When Zn2RhTa (space group Cmm2, no. 35) is calculated with vdW-DF-cx, the N(E) within ~0.4 eV of EF is 0.465 states/eV per atom.
When FeMgCs2H6 (space group P-3m1, no. 164) is calculated with DFT (PBEsol), the average electron effective mass is 1.02 mₑ.